- trigonal Be2Cs3O6Pa (P-3m1, #164): DFT (r2SCAN) nearest neighbours (Be–O) 1.56 Å, nearest neighbours (Pa–O) 2.20 Å, nearest neighbours (Cs–O) 3.01 Å
- CeTmS3 (P21/m): DFT (r2SCAN) nearest neighbours (Tm–S) 2.60 Å, nearest neighbours (Ce–S) 2.83 Å
- orthorhombic IrNi5Zn6 (Cmmm, #65): DFT (r2SCAN) nearest neighbours (Ni–Zn) 2.43 Å, nearest neighbours (Ir–Zn) 2.54 Å
- rhombohedral I12MnZr6 (R-3, #148): r²SCAN+rVV10 nearest neighbours (Mn–Zr) 2.43 Å, nearest neighbours (Zr–I) 2.90 Å
- orthorhombic C7H7N3 (Pca2_1, #29): r²SCAN+rVV10 nearest neighbours (H–N) 1.01 Å, nearest neighbours (C–H) 1.08 Å, nearest neighbours (C–N) 1.16 Å, nearest neighbours (C–C) 1.38 Å
- tetragonal CsCu2F7K2 (I4/mmm, #139): r²SCAN+U nearest neighbours (Cu–F) 1.88 Å, nearest neighbours (K–F) 2.61 Å, nearest neighbours (Cs–F) 2.97 Å
- monoclinic Ga2I6NaTl3 (C2/m, #12): r²SCAN+rVV10 nearest neighbours (Na–I) 3.21 Å, nearest neighbours (Ga–I) 3.27 Å, nearest neighbours (Tl–I) 3.45 Å
- Pt12GaSn3 (P4/mmm): DFT (r2SCAN) nearest neighbours (Pt–Ga) 2.75 Å, nearest neighbours (Pt–Pt) 2.75 Å, nearest neighbours (Pt–Sn) 2.83 Å
- tetragonal Co9NdSi4 (I4/mcm, #140): DFT (r2SCAN) nearest neighbours (Co–Co) 2.26 Å, nearest neighbours (Co–Si) 2.31 Å, nearest neighbours (Nd–Co) 3.13 Å
- tetragonal C2LaMnRu (I-4m2, #119): DFT (r2SCAN) nearest neighbours (Mn–C) 2.07 Å, nearest neighbours (Ru–C) 2.07 Å, nearest neighbours (La–C) 3.04 Å
- monoclinic Al3La2Ru2 (C2/m, #12): DFT (r2SCAN) nearest neighbours (Ru–Al) 2.55 Å, nearest neighbours (La–Ru) 2.88 Å
- rhombohedral CdI8Li3Tl3 (R-3m, #166): r²SCAN+rVV10 nearest neighbours (Li–I) 3.00 Å, nearest neighbours (Cd–I) 3.02 Å, nearest neighbours (Tl–I) 3.45 Å
- orthorhombic GeRb2Zn (Cmcm, #63): DFT (r2SCAN) nearest neighbours (Zn–Ge) 2.40 Å, nearest neighbours (Rb–Rb) 3.66 Å
- Ba2Sr6MnTi7O22 (Cmm2): r²SCAN+U nearest neighbours (Ti–O) 1.92 Å, nearest neighbours (Mn–O) 2.05 Å, nearest neighbours (Sr–O) 2.70 Å, nearest neighbours (Ba–O) 2.78 Å
- rhombohedral Ba3KS6U (R-3c, #167): r²SCAN+rVV10 nearest neighbours (U–S) 2.63 Å, nearest neighbours (K–S) 3.13 Å, nearest neighbours (Ba–S) 3.23 Å
- tetragonal AgAl8Sc2 (P4/mmm, #123): DFT (r2SCAN) nearest neighbours (Ag–Al) 2.59 Å, nearest neighbours (Al–Al) 2.84 Å, nearest neighbours (Sc–Al) 2.88 Å